Crystal & Space group & Theory & Calculated E$_{gap}$ [eV] \\
\hline
BaCa$_{2}$O$_{3}$ & #71 & DD-r²SCANH & 5.34 \\